DFT results

As measured, BaB2O4 (R3c) has a density of 3.84 g/cm³ (β, single crystal, at 273 or 293 K). Calculations on β-BaB2O4 with r²SCAN yield a crystal density of 3.83 g cm⁻³ and an atomization energy per atom of 6.58 eV per atom.

Calculations on CaFeO2 (P-421m) with r²SCAN yield a crystal density of 4.26 g cm⁻³, a decomposition energy ΔEd (compound minus competing phases) of 75 meV per atom and an atomization energy per atom of 5.39 eV per atom.

When TaN (P-62m) is measured, the density is 14.1 g/cm³ (hexagonal, directly measured, not X-ray density) and the cohesive energy is 7.8 eV per atom (hexagonal, atomization enthalpy at 298 K, thermochemical cycle). Calculations on epsilon-TaN (P-62m) with r²SCAN yield a crystal density of 14.25 g cm⁻³, a decomposition energy ΔEd (compound minus competing phases) of -108 meV per atom, an atomization energy per atom of 7.73 eV per atom and an electronic DOS g(EF) of 0.082 per eV per atom.

Calculations on GaSn2Cl5 (I4/mcm) with r2SCAN+rVV10 yield a crystal density of 3.89 g cm⁻³, a decomposition energy ΔEd (compound minus competing phases) of 67 meV per atom and an atomization energy per atom of 3.16 eV per atom.